First-principles data

baddeleyite-type HfO2, Hg_Hf defect, N↑ − N↓ equivalent to 0 μB at q = 0 and 1 μB at q = -1 / HSE06 (remark: a lower electronic state was found; such values missed their lab check) / lattice relaxation energy in charge state 0, starting from the relaxed structure of charge state -1 1.44 eV / lattice relaxation energy in charge state -1, starting from the relaxed structure of charge state 0 4.20 eV
amorphous ternary oxide containing indium and zinc in a mole ratio of 1 to 5, Zn atom (neighbours O at 2.01, 2.02, 2.04, 2.10 and 2.21 Å; nearest metal Zn at 2.89 Å; 2.58 Å from the defect) at interstitial H (charge 0; as H on metal; nearest metals Zn at 1.7 Å, Zn at 2.2 Å, Zn at 2.6 Å, In at 2.6 Å and Zn at 2.6 Å) / r2SCAN (remark: a learned potential made the glass; the isotropic part lacks core polarization; this form is never the stable one in HSE06) / ⁶⁷Zn Fermi contact coupling constant -6.5 MHz / ⁶⁷Zn hyperfine tensor eigenvalue closest to zero -6.2 MHz / ⁶⁷Zn hyperfine coupling A_yy (intermediate-magnitude principal value) -6.5 MHz / ⁶⁷Zn hyperfine tensor eigenvalue of greatest magnitude -6.7 MHz
amorphous SiO2 with 4.1 OH per nm², reaction O-H* + Ru(EtCp)2 → O-Ru(EtCp)* + EtCpH (Ru(EtCp)2 = bis(ethylcyclopentadienyl)ruthenium) at a full inhibitor layer of acetylacetone (enol) (bound by Hacac → C5H7O2* + H*; 0.7 per nm²), 1.45 nm² cell / ωB97M-V//r²SCAN+rVV10 (remark: not checked against measurements; one patch of a glass that a learned potential made; the slab has a lower form) / apparent barrier (transition state vs. separated reactants) 1.15 eV / reaction barrier from the adsorbed state 2.27 eV / ΔE, separated reactants → adsorbed products -0.06 eV / reaction energy between isolated reactants and isolated products 1.95 eV
the second transition state in the aqueous cleavage of the Ge-Ge bond of Ge(GeH3)(OH)2-GeH3 (a cluster model of germanium) by water (helped by HF), 3 further explicit waters, etchant at 1 mol/L, direct path with no adduct; at this point: 2 H transfers / B3LYP-D4/C-PCM / germanium–germanium separation along the bond to the leaving group 4.326 Å / magnitude of the unstable-mode frequency 570 cm⁻¹
aqueous oxidation of the Si-H bond of Si(NH2)3-H (a cluster model of hydrogen-rich nitride or polysilazane) by HO2⁻, 3 additional explicit water molecules, 1 M etchant, stepwise oxidation / ωB97M-V/SMD//B3LYP-D4 (remark: this method missed its lab check; probably too high, as this functional overestimates saddles with a long O-O bond) / electronic energy of the second transition state relative to the separated reactants (H-O forms, Si-H breaks, O-O breaks and H transfer) 4.8 kJ/mol
PtSi (Pnma), free-standing 0.76 nm diameter [001] nanowire, 18 atoms per repeat, as Pt9Si9 / r2SCAN / fraction of bulk bonds broken in the ideal cut (bond cutoff 2.9 Å) 36 % / fraction of atoms with CN < CN_bulk in the ideal bulk-truncated structure 89 %
[Co(C5H7O2)(H2O)4]⁺ in aqueous solution, octahedral, quartet, ligand bound by 2 carbonyl O; ligand, in any protonation state: acetylacetonate / ωB97M-V/SMD//B3LYP-D4 with 12 explicit outer waters / total IAO charge on the outer water molecules 0.24 e
NO-covered Ir(111), lateral cell area: 1.03 nm² / rev-vdW-DF2 / average chemisorption or physisorption energy per adsorbate at 1.0 per nm², negative if bound -2.24 eV / average chemisorption or physisorption energy per adsorbate at 3.9 per nm², negative if bound -2.16 eV / average chemisorption or physisorption energy per adsorbate at 5.8 per nm², negative if bound -2.14 eV / average chemisorption or physisorption energy per adsorbate at 7.8 per nm², negative if bound -2.12 eV / average chemisorption or physisorption energy per adsorbate at 9.7 per nm², negative if bound -2.09 eV / average chemisorption or physisorption energy per adsorbate at 11.6 per nm², negative if bound -2.07 eV